Simulation summary

DFT-HSE06 predicts that CoTe2 [P-3m1] (r2SCAN structure) (remark: without dispersion, so weakly bound layers or chains may lie too far apart) has a (ρ₀λ)_a, constant mean free path of 13.1 ×10⁻¹⁶ Ω m², a (ρ₀λ)_c, constant mean free path of 28.4 ×10⁻¹⁶ Ω m² and a ρλ product (constant mean free path, from the direction-averaged conductivity) of 16.0 ×10⁻¹⁶ Ω m².
TASK on r2SCAN geometries predicts that Sn-doped InGaZnO4 (R3m, 25% of In sites substituted, 3.1×10²¹ cm⁻³) (layered Ga/Zn ordering, periodically repeated neutral impurities, r2SCAN lattice of the pure host crystal, spin-orbit coupling not included) (remark: not checked against measurements) has an electron–dopant scattering potential (rms matrix element × cell volume) for states 1.12 Å⁻¹ apart and 2.69 eV from the band edge of 52 eV Å³.